First-principles data

Compound  Symmetry  Method  Largest lasting moment of a d shell in the paramagnet [μB]  Largest instantaneous moment of a d shell [μB]
Ni₉FeTi₂  P4/mmm  PBEsol+DMFT  2.680  2.849